According to ωB97M-V//r2SCAN+rVV10, gaseous GaFI2 (remark: only r2SCAN+rVV10 has a lab check's verdict) has a dimerisation energy (per dimer, negative if bound) of -1.60 eV.